First-principles data

At the TASK level, orthorhombic La₄PdAg₃ (space group Pmm2, no. 25) (ε_biax = +1.5% in the (001) plane) shows a density of states within about 0.2 eV of the Fermi level of 0.749 states/eV per atom.
At the PET-OMAD-S (machine-learned potential) level, monoclinic NbRh₂Al₅ (space group Cm, no. 8) shows a bulk modulus of 141 GPa.
According to PBE0, SrZrO3 (space group Pnma) has a calculated band gap of 6.1 eV.
At the GAM level, trigonal RuCo₂NiGe₂ (space group P3m1, no. 156) (remark: doubtful) shows a volume of 12 Å³/atom.
At the r2SCAN level, KVBr6 (space group F-43m) shows an onset of strong absorption (10 per μm) of 0.936 eV, a reflectance at 589 nm of 5.430 %, a refractive index at 589 nm of 1.321, an extinction coefficient at 589 nm of 0.448, a refractive index at 193 nm of 1.432 and an extinction coefficient at 193 nm of 0.073.
According to PBEsol, tetragonal B₄P₃As (space group I4̄2m, no. 121) has a transverse speed of sound in a polycrystal of 6.499 km/s and an elastic Debye temperature of 926.4 K.
According to PET-OMat-S (machine-learned potential), CsCl-type AuY (remark: without LO-TO splitting) has a highest zone-center phonon of 95 cm-1.
According to PBEsol, trigonal Hf₃B₂N (space group P3̄m1, no. 164) (+2.4% [0001] uniaxial strain, lateral dimensions fixed) has a density of states within about 0.2 eV of the Fermi level of 0.291 states/eV per atom, an energy relative to the unstrained cell of 8.064 meV/atom and a uniaxial stress, positive in tension of 8.063 GPa.
At the PBEsol level, YInCu2O2Se2 (space group P4mm) shows a volume of 16 Å³/atom.
At the HSE06 level, monoclinic Hf₂Co₇ (space group C2/m, no. 12) (remark: doubtful: it relaxed to a cell whose proportions differ from the given one's by over 8%) shows a volume of 14 Å³/atom.
At the HSE06 level, tetragonal La₂Ni₂SnSiAs₂ (space group P4mm, no. 99) shows a volume of 22 Å³/atom.
At the PBEsol level, tetragonal ScRhIn₅ (space group P4/mmm, no. 123) shows a lattice constant a of 4.539 Å, a lattice constant c of 7.243 Å, a density of 8.035 g/cm³ and a mean distance to the nearest neighbour of 2.829 Å.
According to PBEsol, monoclinic HfZr₂PdNi₃Sb₄ (space group Pm, no. 6) (ε_biax = +1.6% in the (001) plane) has a volume of 19 Å³/atom.
According to PBEsol, CrSi2-type tantalum digermanide has a density of states within about 0.2 eV of the Fermi level of 0.365 states/eV per atom, a shear modulus (Hill average) of 117.0 GPa, a Young's modulus (Hill average) of 284.2 GPa, an elastic constant C11 of 303.8 GPa, an elastic constant C12 of 82.16 GPa and an elastic constant C13 of 78.37 GPa.
According to rVV10, monoclinic Mo₄S₂Te₃Se₃ (space group Pm, no. 6) has a formation energy of -0.5 eV/atom.
At the r2SCAN level, trigonal Ir₃Ni₂Cu (space group P3m1, no. 156) shows a density of states within about 0.2 eV of the Fermi level of 1.207 states/eV per atom.